We ran RPBE//r2SCAN+rVV10 on the reaction Hf* + 4 F* + 2 Si(CH3)3(OCH3)(g) → Hf vacancy + HfF2(OCH3)2(g) + 2 SiF(CH3)3(g) at a top Hf atom (originally bonded to 6 F) on amorphous-state HfF₄ (1.39 nm² slab cell) (remark: r2SCAN+rVV10 missed its lab check on which materials etch; one site of one small amorphous model) and found that its overall reaction energy per removed atom is 0.39 eV.
When the reaction Al* + 3 CF3COOH(g) → Al vacancy holding 3 H + Al(CF3COO)3(g) at a top Al atom (originally bonded to 3 O) on bare α-Al2O3(0001) (1.37 nm² cell) is calculated with r2SCAN+rVV10 (remark: this method missed its lab check on which materials etch), the overall reaction energy per removed atom is -2.09 eV.
When the reaction Hf* + 4 F* + 3 HNMe2(g) → Hf vacancy + HfF(NMe2)3(g) + 3 HF(g) at a top Hf atom (originally bonded to 5 F and 1 O) on amorphous HfO₂ (6.7 F nm⁻²) (1.19 nm² slab cell) is calculated with r2SCAN+rVV10 (remark: this method missed its lab check on which materials etch; one patch of a glass that a learned potential made; the surface is metastable, as it has a lower form), the overall reaction energy per removed atom is 7.76 eV.
When the reaction Al* + 3 F* + 2 Hacac(g) → AlF(acac)2(g) + 2 HF(g) at the added Al atom (originally bonded to 5 F) on α-AlF3(01-12) with one added AlF3 unit (1.92 nm² cell) is calculated with HSE06-D3(BJ)//r2SCAN+rVV10 (remark: r2SCAN+rVV10 missed its lab check on which materials etch), the overall reaction energy per removed atom is 2.09 eV.
When the reaction Zr* + 4 F* + 3 HBr(g) → Zr vacancy + ZrFBr3(g) + 3 HF(g) at a top Zr atom (originally bonded to already come out onto the surface, 6.4 Å from its site, and has 6 F) on fluorinated monoclinic ZrO2(-111), with 18.0 F per nm² (in a rebuilt form of the surface, 1.33 nm² cell) is calculated with rev-vdW-DF2//r2SCAN+rVV10 (remark: r2SCAN+rVV10 missed its lab check on which materials etch; the surface has many rebuilt forms, and lower ones may exist; the surface is metastable, as it has a lower form), the overall reaction energy per removed atom is 2.67 eV.
When the reaction Zr* + 4 F* + 3 Al(CH3)3(g) → Zr vacancy + ZrF(CH3)3(g) + 3 AlF(CH3)2(g) at a top Zr atom (originally bonded to 6 F) on (100) face of β-ZrF₄ (1.54 nm² slab cell) is calculated with RPBE//r2SCAN+rVV10 (remark: r2SCAN+rVV10 missed its lab check on which materials etch), the overall reaction energy per removed atom is 1.72 eV.